We ran transition-state theory on r2SCAN+rVV10 on the reaction Mo(MeCp)(CO)2(NO) → Mo(MeCp)(CO)2* + NO* (Mo(MeCp)(CO)2(NO) = dicarbonyl(methylcyclopentadienyl)(nitrosyl)molybdenum) on bare TiN(100) (1.16 nm² cell, gas at 10 Pa) (remark: this method missed its lab check on sticking probabilities; a structure isn't fully relaxed; the product can fall back, so it assumes a further step that takes 1 s; with estimated vibrations) and found that its log10(r<sub>net</sub> / s⁻¹) per site at 150 °C, competing reactions neglected is -11.0, its log10(r<sub>net</sub> / s⁻¹) per site at 250 °C, competing reactions neglected is -8.8, its log10(r<sub>net</sub> / s⁻¹) per site at 350 °C, competing reactions neglected is -7.3 and its log10(r<sub>net</sub> / s⁻¹) per site at 450 °C, competing reactions neglected is -6.3.
When a cubic CoSi(110) slab [P2<sub>1</sub>3] (outer planes as cut: Co/CoSi/Si/Si at depths of 0.0/0.7/1.2/1.6 Å) is calculated with optB88-vdW//rev-vdW-DF2 (remark: not checked against measurements), the work function Φ is 4.75 eV. Experiment gives CoSi (P213) a work function of 4.87 eV (polycrystal).
When an N atom (in C4H12NSi; bonded to 2 C and Si, and to Hf of the surface) of reacted SiMe2(NMe2)2 (split into C4H12NSi (on Hf and O) and C2H6N (on Hf)) on clean (-111)-oriented monoclinic HfO<sub>2</sub> surface (coverage = 0.76/nm2) is calculated with r2SCAN ΔSCF on r2SCAN+rVV10 geometries (remark: not checked against measurements; other products may be lower), the N 1s core-electron binding energy shift (ΔCEBE) from N with 2 C and one Si as bonded neighbors in an isolated Me2Si(NMe2)2 molecule is 0.96 eV, the initial-state contribution to the N 1s core-level shift relative to N bonded to 2 C and Si in gas-phase SiMe2(NMe2)2 is 2.23 eV and the final-state (FS) component of the N 1s core-electron binding energy shift from N coordinated by 2 C and one Si in gas-phase bis(dimethylamino)dimethylsilane (BDMADMS) is -1.27 eV.
We ran ωB97M-V//ωB97X-D3(BJ) on gaseous Zn(OH)(hfac) (name: (hexafluoroacetylacetonato)(hydroxo)zinc) and found that its ΔE<sub>relax</sub> (cation, neutral geometry → cation geometry) is -0.43 eV and its anion energy change on optimisation from the neutral molecule's geometry is -0.45 eV.
When C on Si's site next to interstitial H in β-Si3N4 [P63/m] (in its lowest form at each charge) is calculated with HSE06 (remark: not checked against measurements), the minimum eigenvalue of the elastic dipole tensor P(q = +1), electron chemical potential at the VBM (positive for a defect that expands the host) is -16.9 eV, the elastic dipole P<sub>mid</sub> (intermediate eigenvalue, positive for outward expansion of the crystal), charge +1, E<sub>F</sub> = VBM is -6.5 eV and the P<sub>1</sub> in the +1 charge state for E<sub>F</sub> = E<sub>v</sub> (elastic dipole principal values ordered P<sub>1</sub> ≥ P<sub>2</sub> ≥ P<sub>3</sub>, positive for dilatation of the crystal) is 7.6 eV.
When the reaction Mo(NtBu)2(NMe2)2 → C12H29MoN4* + H* (by C-H scission; Mo(NtBu)2(NMe2)2 = bis(tert-butylimido)bis(dimethylamido)molybdenum) on bare Mo(110) (1.54 nm² cell) is calculated with rev-vdW-DF2//r2SCAN+rVV10 (remark: not checked against measurements), the E(adsorbed products) − E(separated reactants), with the surface annealed is -5.51 eV.
We ran r2SCAN+rVV10 on vacancy-compensated Sr-doped Hf<sub>0.5</sub>Zr<sub>0.5</sub>O<sub>2</sub> (monoclinic, P21/c) with 6.25% Sr on cation sites and 3.12% vacancies on O sites (polar-phase (111) in-plane lattice, ε<sub>∥</sub> = 0%, this phase in its lowest-energy epitaxial orientation, single quasirandom Hf<sub>15</sub>Zr<sub>15</sub>Sr<sub>2</sub>O<sub>62</sub> supercell) (remark: not checked against measurements; the monoclinic phase is strongly distorted) and found that its minimum pseudocubic lattice parameter is 5.113 angstrom, its intermediate pseudocubic lattice parameter is 5.182 angstrom and its maximum pseudocubic lattice parameter is 5.418 angstrom.
We ran r2SCAN+rVV10 on Cu (single atom) / free-standing 1L h-BN with divacancy (at the site where it adsorbs) (remark: this method missed its lab check) and found that its absolute out-of-plane displacement from the sheet mid-plane is 0.04 angstrom.
We ran r2SCAN + T-matrix and Boltzmann transport on the point defect Ta<sub>Ga</sub> in rhombohedral ZnInGaO<sub>4</sub> [R3m] (ordered model, q = +2, n<sub>def</sub> = 1×10²⁰ cm⁻³, without phonon-carrier scattering) (remark: this method missed its lab check on dopants that give free carriers; the defect's scattering is probably a little low; the real, disordered material conducts heat much less well) and found that its average phonon-defect scattering rate at 0.5 THz due to force-constant changes only is 0.0097 ns⁻¹, its average phonon-defect scattering rate at 1 THz due to force-constant changes only is 0.15 ns⁻¹, its average phonon-defect scattering rate at 1.5 THz due to force-constant changes only is 0.74 ns⁻¹, its average phonon-defect scattering rate at 2 THz due to force-constant changes only is 2.7 ns⁻¹, its average phonon-defect scattering rate at 3 THz due to force-constant changes only is 45 ns⁻¹ and its average phonon-defect scattering rate at 4 THz due to force-constant changes only is 54 ns⁻¹.
We ran r2SCAN on wurtzite-type AlN containing Si at 6.25% of cation sites and charge-balancing cation vacancies at 2.08% of cation sites (zero stress, one Al<sub>44</sub>Si<sub>3</sub>N<sub>48</sub> special quasirandom structure (SQS)) and found that its c-axis longitudinal acoustic velocity with piezoelectric stiffening is 11.08 km/s.
When amorphous In-Mg-O (In:Mg = 5:1) is calculated with HSE06 (remark: a learned potential made the glass; not checked against measurements; this method's gaps are too narrow, to judge by measurements on In-Ga-Zn oxides; larger cells give narrower gaps), the theoretical gap measured between the tail states is 2.15 eV.
We ran ωB97M-V/SMD//B3LYP-D4 with no outer waters on aqueous [Ru(OH)4(H2O)2]⁻ (octahedral, doublet) and found that its ε<sub>HOMO</sub> is -7.730 eV, its E<sub>LUMO</sub> (possibly a diffuse state) is 0.732 eV, its Gibbs energy of solvation in a continuum solvent is -405.8 kJ mol⁻¹ and its dipole moment μ about the centre of mass is 8.54 D.
We ran rev-vdW-DF2 on the reaction Ru(CH<sub>2</sub>CHCH<sub>2</sub>)* + O* → Ru(CH<sub>2</sub>CHCH)* + OH* on the Ru(0001) surface (remark: this method puts whole depositions too far uphill) and found that its reaction energy relative to isolated adsorbed species, without coadsorbate interactions is 0.48 eV.
When a C atom (bonded to 3 H and C) of intact adsorbed EtCOOH on dried amorphous SiO2, with strained, exposed Si and 1.4 free OH per nm² (coverage 0.69 per nm²) is calculated with r2SCAN on r2SCAN+rVV10 geometries (remark: one small patch, and a learned potential made the glass; the surface is metastable, as it has a lower form; at best metastable, as a reacted form is lower), the Bader charge on C in the ground state is 0.05 e, the final-state partial charge on C from Bader analysis, including the charge of the core hole is -1.08 e and the core-hole-induced increase in the adsorbate's Bader electron count (overestimates CT) is 0.07.
When an O atom (in C2H5O3Zn; bonded to 2 O) of the adsorbed product of the step O-ZnEt* + O3 → O-Zn(OOOEt)* (earlier: ZnEt2 binds at O-H and loses Et as C2H6) on hydroxylated wurtzite ZnO(0001), with 5.6 bridging OH per nm² (coverage 0.92 per nm²) is calculated with r2SCAN ΔSCF on r2SCAN+rVV10 geometries (remark: its lab check passed, but had no case like this; the slab has an unscreened polarization field; the slab's own field lowers the top's lines by roughly 0.2 eV against the substrate's; the product may have lower forms), the initial-state O 1s chemical shift referenced to the substrate signal is 3.01 eV.
We ran RPBE//r2SCAN+rVV10 on the removal of one surface atom as SiBr2(g) on Br-exchanged Si(110):H (one H per top Si atom) with 2.4 H per nm² converted to Br (1.25 nm² surface cell) (remark: not checked against measurements; an upper bound) and found that its ΔE<sub>removal</sub> at the most favorable site found, with any ligands drawn from the surface is 3.93 eV.
We ran LDA on perovskite SrTiO3 ((001) film at -1% biaxial strain, space group I4cm, pseudocubic axes a ≤ b, single domain at 0 K and fixed strain) (remark: the same calculation in r2SCAN+rVV10 missed its lab check; functionals disagree on how polar it is; seems to include a switch that may be irreversible; the cell is polar, so this may be a frozen ferroelectric's response; r2SCAN+rVV10 missed a lab check of how strain shifts anatase's soft mode; omits the quantum motion that keeps real SrTiO3 non-polar) and found that its induced OOP polarization at 1 MV/cm (dielectrically softer sense) is 26.08 μC cm⁻² and its energy stored per unit volume at a through-thickness field of 1 MV/cm of the softer polarity is 4.76 J/cm³.
When the point defect Cu<sub>Ti</sub> in anatase TiO<sub>2</sub> (charge +2, spin 5/2, about Cs symmetry, nucleus: O with 1 Cu at 2.01 Å and 2 Ti at 2.08 to 2.16 Å, 2.01 Å from the atom with the most spin, mean of 2 alike) is calculated with PBEsol on HSE06 geometries (remark: a lower, rearranged state exists), the isotropic part of the ¹⁷O hyperfine tensor is -11.1 MHz, the ¹⁷O dipolar hyperfine coupling T (A∥ = a<sub>iso</sub> + 2T) is -16.6 MHz, the electric quadrupole interaction constant eQV_zz/h of O-17 is -7.86 MHz and the integrated spin magnetization in the atom's Voronoi volume is 0.858 electrons.
When gaseous InClBr⁺ (singlet, cation of: bromochloroindium) is calculated with ωB97X-D3(BJ), the vibrational wavenumber in the harmonic approximation (mode 1 out of 4, lowest first) is 82 cm^-1, the vibrational wavenumber in the harmonic approximation (mode 2 out of 4, lowest first) is 83 cm^-1, the vibrational wavenumber in the harmonic approximation (mode 3 out of 4, lowest first) is 299 cm^-1 and the vibrational wavenumber in the harmonic approximation (mode 4 out of 4, lowest first) is 483 cm^-1.
We ran RPBE//rev-vdW-DF2 on SiHBr<sub>3</sub> surface species on a TaSi<sub>2</sub>(10-12) slab with silicon termination (remark: the same calculation in rev-vdW-DF2 missed its lab check) and found that its binding energy to the surface (negative if bound) is 0.27 eV and its reaction energy to form it from the gases HBr, SiH<sub>4</sub> and H<sub>2</sub> is -1.79 eV.
When P at the Ir/β-Si<sub>3</sub>N<sub>4</sub> coincidence phase boundary, (111) plane of Ir against (0001) plane of β-Si<sub>3</sub>N<sub>4</sub> (one solute per 1.60 nm² of interface, lattice-matched at 25:3 surface cells with a 30° twist, mismatch strain of 3.2% and 3.2% taken up by Si<sub>3</sub>N<sub>4</sub>) is calculated with PBEsol (remark: the same calculation in r2SCAN missed its lab check; an idealized interface, with no sites tried inside the Si3N4), the Rice-Wang embrittlement energy per solute atom, signed negative for embrittlers and positive for cohesion enhancers, solute ending up on the Ir fracture surface is -1.10 eV.
We ran r2SCAN+rVV10 on one Kr atom in hydrogenated amorphous carbon (a-C:H) with 36% H (modelled as C96H54) (at one cell's bottleneck, in a ring of 21 C atoms, centred 1.72 Å from the nearest atom of the undisturbed glass, closest contact Kr to H 2.11 Å, at the transition state) (remark: the glass is a bond-switching model) and found that its harmonic vibrational frequency of the guest's highest mode with the glass atoms frozen is 240 cm^-1 and its 2nd highest harmonic frequency from the guest-only partial Hessian is 130 cm^-1.
We ran PBE0-D3(BJ)//ωB97X-D3(BJ) on the gas-phase dissociative electron attachment e⁻ + FeCpCl → FeCp⁻ + Cl (remark: not checked against measurements) and found that its thermochemical reaction threshold ΔE(0 K) is 4.09 eV.
We ran RPBE//rev-vdW-DF2 on Nb(CO)<sub>2</sub>(a) → Nb(CO)(a) + CO(a) at the Si-terminated NbSi<sub>2</sub>(10-12) surface (remark: this method puts whole depositions too far uphill; the surface itself rearranges) and found that its reaction energy relative to isolated adsorbed species, without coadsorbate interactions is 0.28 eV.